{"formula": "reaction Ni(Me-amd)* → Ni* + Me-amd* on Al/Ni-terminated NiAl(110) precovered with 4.3 CN per nm²", "case": "0.94 nm² cell, Me-amd: N,N'-dimethylacetamidinate", "xc": "r²SCAN+rVV10//rev-vdW-DF2", "remark": "the same calculation in rev-vdW-DF2 missed its lab check on clean surfaces' barriers; the surface itself rearranges; the saddle has no imaginary mode on a rigid slab; the layer rearranges into a higher form than its reference, and a lower one may exist; the search may have missed a lower arrangement of the layer", "activation barrier from the adsorbed reactant [eV]": 0.21}
{"formula": "Xe + Lu system (two neutral atoms in free space)", "case": "head-on approach along the lowest potential curve found, at the stated c.m. energy", "xc": "scalar-relativistic PBE0", "remark": "not checked against measurements", "distance of closest approach (at 1000 eV) [Å]": 0.743, "distance of closest approach (at 3000 eV) [Å]": 0.548}
{"formula": "aqueous C3H3N2⁻", "case": "singlet; ligand, in any protonation state: imidazole", "xc": "ωB97M-V/SMD//B3LYP-D4 with no outer waters", "intrinsic atomic orbital charge on the most negative donor atom [e]": -0.58}
{"formula": "the gas-phase dissociative electron attachment e⁻ + TiCl3(OtBu) → TiCl3 + OtBu⁻", "xc": "ωB97M-V//ωB97X-D3(BJ)", "remark": "not checked against measurements", "thermochemical threshold energy at 0 K [eV]": 2.25}
{"formula": "interstitial Ga inside the layer in free-standing monolayer GaSe", "xc": "dielectric-dependent range-separated hybrid r²SCAN", "remark": "the same atoms are lower as another defect; such values missed their lab check", "transition level above valence band (+1/0) [eV]": 1.99, "transition level below conduction band (+1/0) [eV]": 1.75, "transition level relative to the vacuum level (+1/0) [eV]": -4.80, "transition level above valence band (0/-1) [eV]": 2.39, "transition level below conduction band (0/-1) [eV]": 1.35, "transition level relative to the vacuum level (0/-1) [eV]": -4.41}
{"formula": "KAu4In2", "sg": "I4/mcm", "case": "r2SCAN-optimized geometry", "xc": "HSE06 + Boltzmann transport with a constant relaxation time", "remark": "the same calculation in r2SCAN missed its lab check on Hall coefficients for a constant mean free path; so anisotropic that a polycrystal's value can lie far from the mean", "ordinary weak-field Hall coefficient at 295 K (negative if electron-like) (field along a) [×10⁻¹⁰ m³/C]": -1.36, "ordinary weak-field Hall coefficient at 295 K (negative if electron-like) (field along c) [×10⁻¹⁰ m³/C]": 8.00, "ordinary weak-field Hall coefficient at 295 K (negative if electron-like) (averaged over directions) [×10⁻¹⁰ m³/C]": 1.76}
{"formula": "NH3 adsorbed on Ru(0001) precovered with 1.9 (EtCp) per nm²", "case": "1.59 nm² cell", "xc": "r²SCAN+rVV10//rev-vdW-DF2", "remark": "the same calculation in rev-vdW-DF2 missed its lab check on clean surfaces; the clean surface's cell may differ in width", "change in adsorption energy from the clean surface (positive if weaker) [eV]": 0.40}
{"formula": "the gas-phase ligand exchange SiH3N(CH3)2 + SiH3N(CH3)2 → SiH2(N(CH3)2)2 + SiH4", "xc": "PW6B95-D3(BJ)//ωB97X-D3(BJ)", "remark": "not checked against measurements", "reaction enthalpy at 298 K [kJ/mol]": -26.4}